First-principles data

Compound & Space group & System & Method & Remark & Result \\
\hline
Ba$_3$Cr$_2$S$_6$ & R$\bar{3}$c, #167 & Cs atom occupying a Ba lattice site (CsBa), sublattice concentration 1/12 & HISS & not the ground state & calculated largest spacing between adjacent energy levels near the Fermi level 1.943 eV; total spin moment m$_s$ of the cell 23 Bohr magnetons; maximum spin magnetic moment on a single atom 3.089 Bohr magnetons \\
FeIr$_4$ & C2/m, #12 & Zn atom occupying a Fe lattice site (ZnFe), sublattice concentration 1/6 & DFT-PBEsol & - & ΔE$_{sub}$ 0.13 eV \\
nickel metaborate & C2/c, #15 & Br atom occupying an O lattice site (BrO) (site 1 of 2), Br doping level: 12.5% & optB88-vdW & not the ground state; doubtful & calculated largest spacing between adjacent energy levels near the Fermi level 1.131 eV \\
scheelite-type ScVO4 & I41/a & (001) surface, 5.3 Å film & DFT-r2SCAN & - & IP 8.18 eV \\
NbW2MoB4 & Amm2 & neutral W vacancy, 24-atom cell, from the pure elements & MS-PBEl & doubtful: it includes the strain energy of another functional's geometry & formation energy 2.08 eV \\
rubidium hexafluorobromate(V) & R$\bar{3}$m, #166 & (11$\bar{2}$0) surface, 3.9 Å slab & DFT-PBEsol & - & EA 4.58 eV \\
BiAs$_3$S$_6$ & P2$_1$/m, #11 & - & PBEsol0 & - & calculated largest spacing between adjacent energy levels near the Fermi level 1.907 eV; calculated gap between the highest occupied and lowest unoccupied levels 1.907 eV \\
PtNi3 & R-3m & (10-10) surface, 6.0 Å film & DFT (LDA) & - & work function Φ 5.21 eV \\
rock-salt zinc(II) oxide & - & neutral vacant Zn site (VZn), Zn-rich limit, 32-atom supercell & WC & doubtful: it includes the strain energy of another functional's geometry & formation energy 4.57 eV \\
K2MnGeF6 & R-3 & - & DFT-r2SCAN & - & frequency of the lowest Γ-point optical mode (negative values denote imaginary frequencies) -25.13 cm⁻¹ \\
V$_2$Mo$_3$ & R$\bar{3}$m, #166 & neutral vacant Mo site (Va$_{\mathrm{Mo}}$) (next to 4 Mo and 4 V), Mo-rich limit, 35-atom supercell & optPBE-vdW & doubtful: it includes the strain energy of another functional's geometry & formation energy 3.49 eV \\
manganese aluminum & P4/mmm, #123 & Ni atom occupying a Mn lattice site (NiMn), Ni doping level: 6.25% & DFT-PBEsol & - & average DOS within approximately ±0.4 eV of the Fermi level 0.607 states/eV per atom; near-E$_F$ spin polarization -40.76 %; total spin moment m$_s$ of the cell 33 Bohr magnetons; maximum spin magnetic moment on a single atom 2.336 Bohr magnetons \\